Calculations on a zirconium dopant on a niobium site in NbSi2 (space group P3_112) (1/9 substitution) with PET-MAD-S 1.6 (machine-learned potential) yield an energy of substitution of 0.16 eV.
With PET-OMAD-S (machine-learned potential), we obtain for an aluminum dopant on a germanium site in a sheet of GeSe (+0.75% in-plane biaxial strain, 1 in 16 substituted) an energy of substitution of -0.69 eV.